compound  space group  method  remark  result
monoclinic Sn2GaCa2  C2/m  r²SCAN  metallic, and in good metals electrons carry most of the heat  bulk modulus divided by modulus of rigidity 2.68; longitudinal wave velocity 3.72 km/s; transverse acoustic velocity 1.86 km/s; average sound speed v_avg 2.08 km/s; T_D 207 K; minimal lattice thermal conductivity (k_min) 0.46 W/mK
orthorhombic FeMnRb2Cl6  Immm  HSE  -  calculated bandgap 3.59 eV
hexagonal Sn3Mg6La2  P-62m  r²SCAN  -  formation energy from the elements -0.46 eV/atom
C16H8Cl2CuN2O4  P21  r2SCAN+rVV10  -  formation energy from the elements -0.19 eV/atom